| Compound | Space group | System | Method | Largest screened d-shell local moment in the paramagnetic phase [Bohr magnetons] | max. d-shell μ_inst [Bohr magnetons] | m*/m_band |
|---|---|---|---|---|---|---|
| Co2AlSi | No. 225 | +1.6% biaxial strain in the (110) plane, other dimensions held | PBEsol+DMFT | 0.320 | 1.334 | 1.632 |
| TiFeNiAl | F-43m | +1.5% biaxial strain in the (001) plane | PBEsol+DMFT | 0.514 | 1.736 | 1.624 |